Computed values

formula  symmetry  case  functional  remark  result
Si-O bond breaking in Si(OH)<sub>3</sub>-OSi(CH<sub>3</sub>)<sub>3</sub> by water attack in aqueous solution, as a cluster model of a silylated oxide or low-k film  -  microsolvated by 3 additional waters, in pure water, associative channel  PBE0-D3(BJ)/SMD//B3LYP-D4  this method missed its lab check  Gibbs energy of the reactant complex relative to the separated reactants (25 °C) 6.7 kJ/mol; Gibbs energy of the first intermediate relative to the separated reactants (adduct, 25 °C) 93.9 kJ/mol; Gibbs energy of the second intermediate relative to the separated reactants (adduct, 25 °C) 81.7 kJ/mol; Gibbs energy of the product complex relative to the separated reactants (25 °C) 20.2 kJ/mol
(101)-oriented α-cristobalite SiO<sub>2</sub> with a single-silanol surface concentration of 4.9 × 10¹⁴ cm⁻²  -  N atom (in C6H17N3Zr; bonded to 2 C and Zr; accepting an H bond from O) of the adsorbed product of the step O-Zr(NMe2)3* + O → O-Zr(NMe2)2(NMeCH2)* + OH (earlier: Zr(NMe2)4 binds at O-H and loses NMe2 as HNMe2), adsorption density 0.61 nm⁻²  r2SCAN on r2SCAN+rVV10 geometries  the product may have lower forms  Bader charge of N (ground state) -1.32 e; Bader charge of N (with the core hole, counting its charge) -1.22 e; local spin moment of N (ground state) 0.16 μB; local spin moment of N (with the core hole) 0.09 μB; adsorbate's gain of Bader electrons with the core hole (which overstates the charge transfer) 0.15
reaction Mo(PF3)6* → Mo(PF3)5* + PF3* on Si-terminated tetragonal MoSi2(112) precovered with 1.8 PF3 per nm²  -  in-plane cell area 1.65 nm²  harmonic transition-state theory on RPBE//rev-vdW-DF2  counts from the reactant's rearranged layer; may be too fast, as any rise to the separated fragments isn't counted  log10 of the reaction probability per collision from the gas (300 °C, if the layer doesn't block it) -22.8
reaction in which aqueous H<sub>2</sub>O<sub>2</sub> oxidizes the silicon–silicon bond of the Si(OH)<sub>3</sub>-Si(GeH<sub>3</sub>)<sub>3</sub> cluster model for SiGe  -  explicit solvation by 3 extra waters, 1 molar etchant, oxidation in more than one elementary step  ωB97M-V/SMD//B3LYP-D4  this method missed its lab check; in ωB97M-V/SMD it lies below a neighboring minimum, so is no barrier from that side  Gibbs energy of the first transition state relative to the separated reactants (Si-O forms and H transfer, 25 °C) 66.4 kJ/mol
regular Si–O bond near the interface between amorphous SiO<sub>2</sub> and amorphous Al<sub>2</sub>O<sub>3</sub> on top of it  -  0.4 Å into the amorphous Al2O3 from interface 1, total charge 0, reaction: Si-O + H2 → Si-H + H-O  r2SCAN+rVV10  one path at one site in one model; not checked against measurements  reaction energy (final less initial state) 0.85 eV
reaction Ir(cod)(Cp)* + O* → Ir(cod)* + cyclo[CH(O)CHCHCHCH]* on Ir(100)  -  cod: 1,5-cyclooctadiene  harmonic transition-state theory on r2SCAN+rVV10//rev-vdW-DF2  the same calculation in rev-vdW-DF2 missed its lab check on barriers; the path may rise further; the barrier may be too low, as DFT didn't follow the whole path; only an estimate, as no saddle converged  log10 of the forward rate constant in s⁻¹ (200 °C, per site at unit coverages) 11.0; log10 of the forward rate constant in s⁻¹ (300 °C, per site at unit coverages) 11.2; log10 of the forward rate constant in s⁻¹ (400 °C, per site at unit coverages) 11.3; log10 of the backward rate constant in s⁻¹ (300 °C, per site at unit coverages) -17.2
Al<sub>2</sub>Cu  I4/mcm, #140  random substitution of aluminum by gallium, mean over directions with stationary atoms, defect-to-lattice-site ratio 6.2:100, or 9% of the aluminum positions  PBEsol + Kubo-Greenwood  the extrapolation to zero broadening is over 20% unsure; may be somewhat high, as the method gives the perfect crystal a resistivity too  residual resistivity 2.2 μΩ cm; residual resistivity per defect concentration 0.36 μΩ cm per % of sites
H_i defect in amorphous In-Ga-Mg oxide, cation ratio In:Ga:Mg = 1:1:1  -  charge state +1, hydroxyl group, bonds O–Ga 1.87 Å, O–Mg 2.05 Å, O–In 2.39 Å, nearest H···O contact 1.73 Å  r²SCAN  a learned potential made the glass; this method's wavenumbers just missed their lab check  harmonic O-H stretch wavenumber 3207 cm-1; O-H bond length 0.990 Å; Bader charge of H 0.59 e